[ωB97M-V/SMD//B3LYP-D4] breaking of the germanium-hydrogen bond in Ge(SiH3)(OH)2-H (a molecular model of SiGe) by the F⁻ ion in water, 3 further explicit waters, etchant at 1 mol/L, associative path (remark: this method missed its lab check; in ωB97M-V/SMD it lies below a neighboring minimum, so is no barrier from that side): free energy of the H-transfer transition state TS3 relative to the isolated reactants at 25 °C = 132.7 kJ mol⁻¹